CaMnF$_6$ [R$\bar{3}$] was studied in r²SCAN, where its heat of formation equals -3.3 eV/atom.

Sc$_3$Mg$_2$Tc [Cmmm] was studied in r²SCAN, where its heat of formation equals -0.2 eV/atom.

Within r2SCAN+rVV10, LiCu$_5$I$_6$ [C2] is found to have a heat of formation of -0.4 eV/atom.

Within r²SCAN, Ca$_8$MnFe$_2$N$_8$ [C2/m] is found to have a heat of formation of -0.9 eV/atom.

Within r2SCAN+U, BiNi$_2$InO$_6$ [R3] is found to have a heat of formation of -1.3 eV/atom.

La$_4$Ti$_3$O$_{12}$ [R$\bar{3}$] was studied in r²SCAN, where its heat of formation equals -3.6 eV/atom.

Within r²SCAN, SrY$_2$O$_4$ [Pnma] is found to have a heat of formation of -3.6 eV/atom.

P$_4$ON$_6$ [Pnnm] was studied in HSE, where its heat of formation equals -0.6 eV/atom.